Computed values

Q: What does r²SCAN+rVV10 give for monoclinic NiCoSe4 (C2/m)?
A: The average volume of nickel atoms by Bader partitioning is 10.4 Å³, the average volume of cobalt atoms by Bader partitioning is 10.2 Å³ and the average volume of selenium atoms by Bader partitioning is 21.7 Å³.

Q: What does r²SCAN+rVV10 give for Sn3SeS3 (Cmcm)?
A: The average volume of tin atoms by Bader partitioning is 19.4 Å³, the average volume of selenium atoms by Bader partitioning is 36.2 Å³ and the average volume of sulfur atoms by Bader partitioning is 26.5 Å³.

Task: estimate the r2SCAN meta-GGA result for monoclinic VNi4Pt (P2_1/m).
Answer: average volume of vanadium atoms by Bader partitioning 9.0 Å³, average volume of nickel atoms by Bader partitioning 11.0 Å³ and average volume of platinum atoms by Bader partitioning 17.0 Å³

Task: estimate the r²SCAN+U+rVV10 result for triclinic FeRu2(CO)6Cl6·3H2O (P-1).
Answer: average volume of iron atoms by Bader partitioning 10.6 Å³, average volume of ruthenium atoms by Bader partitioning 12.8 Å³, average volume of hydrogen atoms by Bader partitioning 2.0 Å³, average volume of carbon atoms by Bader partitioning 9.3 Å³, average volume of oxygen atoms by Bader partitioning 18.3 Å³ and average volume of chlorine atoms by Bader partitioning 29.4 Å³

Task: estimate the r²SCAN+rVV10 result for BaCaTe2 (Pmmn).
Answer: average volume of barium atoms by Bader partitioning 28.6 Å³, average volume of calcium atoms by Bader partitioning 15.7 Å³ and average volume of tellurium atoms by Bader partitioning 53.1 Å³

Q: What does r2SCAN meta-GGA give for tetragonal NaCr2PaO8 (I-4m2)?
A: The average volume of sodium atoms by Bader partitioning is 7.7 Å³, the average volume of chromium atoms by Bader partitioning is 7.6 Å³, the average volume of protactinium atoms by Bader partitioning is 15.2 Å³ and the average volume of oxygen atoms by Bader partitioning is 14.9 Å³.

Task: estimate the r2SCAN meta-GGA result for cubic HoCu4Au (F-43m).
Answer: average volume of holmium atoms by Bader partitioning 14.3 Å³, average volume of copper atoms by Bader partitioning 12.8 Å³ and average volume of gold atoms by Bader partitioning 21.4 Å³

Q: What does r²SCAN+rVV10 give for monoclinic Rb2U2ZrSe6 (C2/m)?
A: The average volume of rubidium atoms by Bader partitioning is 29.1 Å³, the average volume of uranium atoms by Bader partitioning is 22.1 Å³, the average volume of zirconium atoms by Bader partitioning is 14.3 Å³ and the average volume of selenium atoms by Bader partitioning is 37.3 Å³.

Task: estimate the r2SCAN meta-GGA result for tetragonal Sr2Pd4Ge3Bi (P-4m2).
Answer: average volume of strontium atoms by Bader partitioning 18.7 Å³, average volume of palladium atoms by Bader partitioning 22.2 Å³, average volume of germanium atoms by Bader partitioning 19.9 Å³ and average volume of bismuth atoms by Bader partitioning 25.9 Å³

Q: What does r²SCAN+rVV10 give for tetragonal Ba2Pt3AuBi4 (P-4m2)?
A: The average volume of barium atoms by Bader partitioning is 26.9 Å³, the average volume of platinum atoms by Bader partitioning is 27.2 Å³, the average volume of gold atoms by Bader partitioning is 25.6 Å³ and the average volume of bismuth atoms by Bader partitioning is 26.1 Å³.

Task: estimate the r2SCAN meta-GGA result for La4Y5 (I4/mmm).
Answer: average volume of lanthanum atoms by Bader partitioning 38.6 Å³ and average volume of yttrium atoms by Bader partitioning 33.5 Å³

Task: estimate the r²SCAN+rVV10 result for monoclinic Sn3Se3S (P2_1/m).
Answer: average volume of tin atoms by Bader partitioning 22.0 Å³, average volume of selenium atoms by Bader partitioning 30.5 Å³ and average volume of sulfur atoms by Bader partitioning 25.8 Å³

Task: estimate the r2SCAN meta-GGA result for triclinic Co2Ni4Rh3 (P-1).
Answer: average volume of cobalt atoms by Bader partitioning 10.4 Å³, average volume of nickel atoms by Bader partitioning 10.7 Å³ and average volume of rhodium atoms by Bader partitioning 14.5 Å³

Task: estimate the r²SCAN+rVV10 result for orthorhombic LiInBr2 (Pnma).
Answer: average volume of lithium atoms by Bader partitioning 3.8 Å³, average volume of indium atoms by Bader partitioning 31.7 Å³ and average volume of bromine atoms by Bader partitioning 36.6 Å³

Task: estimate the r²SCAN+rVV10 result for cubic Cs2NaYbI6 (Fm-3m).
Answer: average volume of cesium atoms by Bader partitioning 44.0 Å³, average volume of sodium atoms by Bader partitioning 9.3 Å³, average volume of ytterbium atoms by Bader partitioning 15.7 Å³ and average volume of iodine atoms by Bader partitioning 53.9 Å³

Q: What does r²SCAN+rVV10 give for orthorhombic Cs3Sn2Br4Cl3 (Immm)?
A: The average volume of cesium atoms by Bader partitioning is 41.3 Å³, the average volume of tin atoms by Bader partitioning is 21.3 Å³, the average volume of bromine atoms by Bader partitioning is 43.2 Å³ and the average volume of chlorine atoms by Bader partitioning is 34.3 Å³.